Computed values

r²SCAN+rVV10 gives SnIn$_2$S (I$\bar{4}$2d) a MFP below which phonons contribute 50% of κ$_{lat}$ at 300 K (r²SCAN, BTE) of 84.1 nm and a r2SCAN BTE 4ph share of heat-carrying phonon scattering at T = 300 K of 22.4 %.

r²SCAN+rVV10 predicts that InScTe$_3$ (Cmc2$_1$) has a MFP below which phonons contribute 50% of κ$_{lat}$ at 300 K (r²SCAN, BTE) of 51.9 nm and a r2SCAN BTE 4ph share of heat-carrying phonon scattering at T = 300 K of 11.0 %.

r²SCAN+rVV10 predicts that CrTeBr (Pmmn) has a MFP below which phonons contribute 50% of κ$_{lat}$ at 300 K (r²SCAN, BTE) of 32.2 nm and a r2SCAN BTE 4ph share of heat-carrying phonon scattering at T = 300 K of 10.4 %.

r²SCAN gives Ga$_2$MnSe$_4$ (I$\bar{4}$) a MFP below which phonons contribute 50% of κ$_{lat}$ at 300 K (r²SCAN, BTE) of 88.4 nm and a r2SCAN BTE 4ph share of heat-carrying phonon scattering at T = 300 K of 8.4 %.

r²SCAN+rVV10 predicts that AgHg2InTe4 (I-42m) has a MFP below which phonons contribute 50% of κ$_{lat}$ at 300 K (r²SCAN, BTE) of 12.1 nm and a r2SCAN BTE 4ph share of heat-carrying phonon scattering at T = 300 K of 42.7 %.

r²SCAN+rVV10 predicts that Bi$_2$Sb$_2$Te$_3$Se$_3$ (R3m) has a MFP below which phonons contribute 50% of κ$_{lat}$ at 300 K (r²SCAN, BTE) of 26.2 nm, an isotopically pure average lattice thermal conductivity at 300 K (r2SCAN, BTE) of 1.45 W m⁻¹ K⁻¹ and a r2SCAN BTE 4ph share of heat-carrying phonon scattering at T = 300 K of 7.0 %.

r²SCAN predicts that CoY$_3$O$_6$ (Cmc2$_1$) has a MFP below which phonons contribute 50% of κ$_{lat}$ at 300 K (r²SCAN, BTE) of 32.4 nm and a r2SCAN BTE 4ph share of heat-carrying phonon scattering at T = 300 K of 6.1 %.

r²SCAN+rVV10 gives Gd3InO6 (R-3) a MFP below which phonons contribute 50% of κ$_{lat}$ at 300 K (r²SCAN, BTE) of 121.7 nm and a r2SCAN BTE 4ph share of heat-carrying phonon scattering at T = 300 K of 2.8 %.

r²SCAN+rVV10 gives GaCd$_2$CuSe$_2$S$_2$ (Cm) a MFP below which phonons contribute 50% of κ$_{lat}$ at 300 K (r²SCAN, BTE) of 18.9 nm and a r2SCAN BTE 4ph share of heat-carrying phonon scattering at T = 300 K of 27.5 %.

r²SCAN predicts that GdLa$_2$O$_3$ (P$\bar{3}$m1) has a MFP below which phonons contribute 50% of κ$_{lat}$ at 300 K (r²SCAN, BTE) of 88.2 nm, a r2SCAN BTE 4ph share of heat-carrying phonon scattering at T = 300 K of 30.8 % and a fraction of bulk lattice thermal conductivity retained at a grain size of 50 nm at 300 K (r2SCAN) of 39.4 %.

r²SCAN gives Li6Y(BO3)3 (P21/c) a MFP below which phonons contribute 50% of κ$_{lat}$ at 300 K (r²SCAN, BTE) of 21.9 nm, an isotopically pure average lattice thermal conductivity at 300 K (r2SCAN, BTE) of 2.07 W m⁻¹ K⁻¹ and a r2SCAN BTE 4ph share of heat-carrying phonon scattering at T = 300 K of 15.9 %.

r²SCAN gives Zr$_8$O$_3$N (C2/m) a MFP below which phonons contribute 50% of κ$_{lat}$ at 300 K (r²SCAN, BTE) of 68.2 nm, a r2SCAN BTE 4ph share of heat-carrying phonon scattering at T = 300 K of 3.8 % and a lattice thermal conductivity enhancement on isotopic purification at 300 K (r2SCAN) of 4.53 %.